DFT results

When bismuth on the molybdenum site in Mo$_{2}$GaC MAX phase [P6$_{3}$/mmc] (site fraction 1/16) is calculated with PBEsol, the substitution energy is 4.42 eV.

We ran r2SCAN on tetragonal PtPd$_{2}$Cu$_{9}$ [P4/mmm] and found that its density of states within about 0.4 eV of the Fermi level is 0.379 states/eV per atom.

When Li substituting for Si (next to 8 Mo and 2 Si) in Mo5Si3 [C2/c] (1 in 12) is calculated with HSE06, the density of states within about 0.4 eV of the Fermi level is 0.442 states/eV per atom.

When the (100) surface plane of monoclinic TiIrAu [C2/m] (13.1 Å slab) is calculated with optB88-vdW (remark: doubtful: it includes the strain energy of another functional's geometry), the surface energy is 2.09 J/m2.

When As substituting for S in LiLuS2 [R-3m] (1 in 14) is calculated with HSE12s, the theoretical widest gap near the Fermi level is 1.262 eV, the theoretical gap between filled and empty levels is 0.784 eV, the net spin moment of the cell is 1 μB and the largest spin moment on one atom is 0.500 μB.

When a neutral vacant tellurium site (site 4 of 6) in orthorhombic MgCd$_{2}$Zn$_{3}$Te$_{6}$ [Pmm2] (cell size N$_{atoms}$ = 24) is calculated with r2SCAN, the mean outward shift of the defect site's first shell of neighbours is -0.241 Å and the largest shift of a host atom is 1.116 Å.

When a (100) film of CsVS3 (about 10 Å thick (on the ordered crystal's own axes), with O for the outermost S) is calculated with MS1, the ionization potential is 3.81 eV.

We ran r2SCAN on the (11$\bar{2}$0) surface plane of rhombohedral BaSrNCl [R3m] (11.8 Å slab) and found that its ionization potential is 2.33 eV.

We ran rev-vdW-DF2 on the (11$\bar{2}$0) surface plane of hexagonal BaZnGa [P6$_{3}$/mmc] (8.7 Å slab) (remark: doubtful: it includes the strain energy of another functional's geometry) and found that its surface energy is 0.76 J/m2.

When trigonal Sr$_{3}$As$_{2}$ [P$\bar{3}$m1] is calculated with PET-OMat-S (machine-learned potential) (remark: doubtful: it relaxed to a cell whose proportions differ from the given one's by over 8%), the shear modulus (Hill average) is 13.01 GPa, the Young's modulus (Hill average) is 33.69 GPa, the elastic constant C11 is 59.13 GPa, the elastic constant C12 is 26.84 GPa, the elastic constant C13 is 26.32 GPa and the elastic constant C33 is 22.52 GPa.

When the (110) surface plane of orthorhombic RhPtPd$_{2}$Ga$_{2}$ [Pmc2$_{1}$] (7.2 Å slab) is calculated with r2SCAN+SOC (remark: doubtful: it includes the strain energy of another functional's geometry), the surface energy is 1.83 J/m2.

We ran r2SCAN on a neutral vacant platinum site (next to 6 Mg and 6 Pt) in tetragonal MgPt$_{2}$ [I4$_{1}$/amd] (cell size N$_{atoms}$ = 24) and found that its mean outward shift of the defect site's first shell of neighbours is -0.002 Å and its largest shift of a host atom is 0.070 Å.

We ran r2SCAN on a neutral Ir vacancy (next to 4 Ir and 8 Nb) in Nb4Ir3Rh [Pmmm] (32-atom cell) and found that its mean outward shift of the defect site's first shell of neighbours is -0.015 Å and its largest shift of a host atom is 0.074 Å.

We ran PBEsol on gallium on the silicon site in trigonal Mg$_{2}$SiO$_{4}$ [P$\bar{3}$m1] (site fraction 1/6) and found that its substitution energy is 5.64 eV.

When orthorhombic Ba$_{5}$SSe$_{4}$ [Immm] is calculated with r2SCAN, the lattice constant a is 4.666 Å, the lattice constant b is 6.607 Å and the lattice constant c is 23.35 Å.

When the (001) surface of CoNi2Se4 [C2/m] (5.3 Å film) is calculated with HSE06, the density of states within about 0.2 eV of the Fermi level is 0.425 states/eV per atom.